DFT (LDA) predicts that KC (#71) (remark: doubtful: it includes the strain energy of another functional's geometry) has a formation enthalpy of 0.34 eV per atom.
AM05 predicts that In3PS3 (#8) has a formation enthalpy of -0.43 eV per atom.
r2SCAN+rVV10 gives SnGe4C (I-4m2) (remark: doubtful: it includes the strain energy of another functional's geometry) a formation enthalpy of 0.50 eV per atom.
AM05 gives HfTa2Ge2Si4 (C222) (remark: doubtful: it includes the strain energy of another functional's geometry) a formation enthalpy of -0.55 eV per atom.
DFT-HSE06 gives HgBe3S3Se (R3m) a formation enthalpy of -0.81 eV per atom.
SCAN predicts that In4P3Sb (R3m) (remark: doubtful: it includes the strain energy of another functional's geometry) has a formation enthalpy of -0.25 eV per atom.
LAK gives VPt5 (#65) (remark: doubtful: it includes the strain energy of another functional's geometry) a formation enthalpy of -0.37 eV per atom.
DFT-HSE06 predicts that LaPdSn2Si (#107) has a formation enthalpy of -0.72 eV per atom.